Compound; Symmetry; Functional; Remark; Energy of mixing from Zr4C2SO and Hf4C2SO in the R-3m structure [meV/atom]
Hf7ZrC4S2O2; Pm, No. 6; vdW-DF2; doubtful: it includes the strain energy of another functional's geometry; -2.682